First-principles data

| Compound | Symmetry | Case | Theory | WF [eV] |
|---|---|---|---|---|
| hexagonal Ta₂NbN₃ (101̄0) surface | P6̄2c | 4.5 Å thick film | DFT-PBE | 4.4 |
| K | - | (0001) thin film, around 8 Å in thickness | DFT-PBE | 2.5 |
| orthorhombic PdAuSn₈ (0 1 0) surface | C222 | 11.6 Å thick film | DFT-PBE | 4.2 |
| Ti₂HgSn | - | (110) thin film, thickness ≈ 7 Å, indexed as {101} in the underlying tetragonal cell | DFT-PBE | 4.2 |
| CV2 | - | (10-10) film, about 10 Å thick, with Nb for the outermost V | DFT-PBE | 3.2 |
| MnP-type PdSi (0 0 1) surface | - | 9.1 Å thick film | DFT-PBEsol | 4.7 |
| hexagonal MoP (112̄0) surface | P6̄m2 | 6.4 Å thick film | optB88-vdW | 4.8 |
| orthorhombic CoPd₂Ni (1 1 0) surface | Pmm2 | 10.6 Å thick film | DFT-r2SCAN | 4.9 |